{"formula": "Pt2RhRu3", "sg": "P3m1", "xc": "MVS", "computed band-gap energy [eV]": 0.00}
{"formula": "AgMoNb2Ru4", "sg": "P4/mmm", "xc": "GAM", "average DOS within approximately ±0.4 eV of the Fermi level [states/eV per atom]": 0.803}
{"formula": "gamma-indium monoselenide", "sg": "R3m", "xc": "r2SCAN+rVV10", "computed maximum gap around the Fermi energy [eV]": 0.798, "computed energy of the lowest unoccupied state relative to the highest occupied state [eV]": 0.798, "experimental value": "band gap = 1.26 eV (γ, single crystal, 300 K, direct)"}
{"formula": "delafossite CoO2Pd", "sg": "R-3m", "case": "Nb_Co, 25% Nb", "xc": "DFT (LDA)", "remark": "doubtful: the average over energy may be far from the value at the Fermi level itself, and can even change the other way", "average DOS within approximately ±0.4 eV of the Fermi level [states/eV per atom]": 0.512}
{"formula": "AgCaGe2", "sg": "P2_1/m", "case": "(010) face, 4.2 Å film", "xc": "DFT (PBEsol)", "workfunction [eV]": 4.16}
{"formula": "Mg3Pb4S3Se4", "sg": "Cm", "case": "Sb substituting for Se (site 4 of 4), 1 in 12", "xc": "N12", "remark": "doubtful: the moment doesn't fit the electron count, so bands are partly filled on this k-mesh", "total magnetization of the cell [Bohr magnetons]": 0.555, "max. atomic spin moment m_s [Bohr magnetons]": 0.073}
{"formula": "RbC", "sg": "Pnma", "case": "(010) surface, 4.7 Å film", "xc": "DFT (PBEsol)", "average nearest-neighbour interatomic distance [Å]": 2.115, "film thickness measured between the outermost atomic centers [Å]": 3.177, "shortest interatomic contact [Å]": 1.266}
{"formula": "CuLa3", "sg": "Pnma", "case": "Co_Cu, 25% Co", "xc": "DFT (r2SCAN)", "average DOS within approximately ±0.4 eV of the Fermi level [states/eV per atom]": 1.144}
{"formula": "Cr2V3W6", "case": "(110)-oriented slab, about 8 Å thick (on the ordered crystal's own axes)", "xc": "HISS", "average DOS within approximately ±0.2 eV of the Fermi level [states/eV per atom]": 0.533}
{"formula": "AlNZr3", "case": "(110)-oriented slab, about 10 Å thick, with Zn for the outermost Al", "xc": "DFT (PBEsol)", "computed band-gap energy [eV]": 0.00}
{"formula": "KAuSeS", "sg": "I4/m", "xc": "v2-sregTM", "directional harmonic mean hole mass ⟨1/m_h*⟩⁻¹ [m_0]": 2.054}
{"formula": "N3Ti2Zr", "sg": "P-3m1", "case": "O_N (site 2 of 4), 1 in 24", "xc": "DFT (r2SCAN)", "a-axis lattice constant [Å]": 3.083, "lattice parameter c [Å]": 15.10, "⟨d_NN⟩ (dopant site, 6-fold coordination) [Å]": 2.233, "ΔV/V (per-atom volumes) [%]": 0.165}
{"formula": "BeSiTe4Tl2", "sg": "I-42m", "xc": "DFT (r2SCAN)", "formation energy from the elements [eV atom⁻¹]": -0.31}
{"formula": "Hf2Co3Ge", "sg": "P63/mmc", "case": "(10-10) surface, 12.9 Å film", "xc": "DFT (PBEsol)", "surface energy [J/m²]": 2.71}
{"formula": "MnMoNbTa", "sg": "F-43m", "case": "Mn_Mo (q = 0), 32-atom cell", "xc": "DFT (r2SCAN)", "mean radial shift ⟨Δr⟩ of the defect's first neighbours (negative if inward) [Å]": -0.037, "maximum displacement of a host atom from its unrelaxed position [Å]": 0.041}
{"formula": "GaGe7Ti4", "sg": "C2", "case": "Al_Ge (site 1 of 5), 1 in 28", "xc": "hybrid DFT (HSE06)", "energy of substitution [eV]": 0.03}
{"formula": "Al2In2NP3", "sg": "Pmm2", "case": "N_P (q = 0) (site 1 of 2), 32-atom cell", "xc": "hybrid DFT (HSE06)", "computed maximum gap around the Fermi energy [eV]": 0.700, "computed energy of the lowest unoccupied state relative to the highest occupied state [eV]": 0.700}
{"formula": "Ge2La2Mg", "sg": "P4/mbm", "case": "La_Mg (q = 0), 30-atom cell, from the pure elements", "xc": "DFT (PBEsol)", "formation enthalpy [eV]": 0.50}
{"formula": "N5Nb4V", "sg": "P-6m2", "case": "C_N (site 2 of 3), 1 in 20", "xc": "r2SCAN+D3(BJ)", "average DOS within approximately ±0.4 eV of the Fermi level [states/eV per atom]": 0.215}
{"formula": "CoGe2IrLa", "sg": "I-4m2", "case": "(100) face, 6.1 Å film", "xc": "r2SCAN+rVV10", "average DOS within approximately ±0.2 eV of the Fermi level [states/eV per atom]": 0.568}
{"formula": "LaN2Rh2Sr", "sg": "P-4m2", "case": "V_N (q = 0), 24-atom cell, from the pure elements", "xc": "PET-OMat-S (machine-learned potential)", "formation enthalpy [eV]": 2.82}
{"formula": "Ta5WMo4", "sg": "P4/mmm", "case": "(110) surface, 4.5 Å film", "xc": "hybrid DFT (HSE06)", "remark": "doubtful: it includes the strain energy of another functional's geometry", "surface energy [J/m²]": 3.11}
{"formula": "Ti2WNi", "sg": "P4/mmm", "case": "(110) surface, 4.4 Å film", "xc": "TM", "remark": "doubtful: it includes the strain energy of another functional's geometry", "surface energy [J/m²]": 2.65}
{"formula": "CaRhSb2", "sg": "P4/nmm", "case": "(100) face, 6.5 Å film", "xc": "DFT (PBEsol)", "surface energy [J/m²]": 0.93}